First-principles data

Within HSE06, Rh$_3$Ru in Pm-3m is found to have a lowest optical phonon frequency at Γ (imaginary shown as negative) of 183.4 cm^-1.
Within rVV10, H$_2$HfSe in R-3m is found to have a lowest optical phonon frequency at Γ (imaginary shown as negative) of 41.02 cm^-1.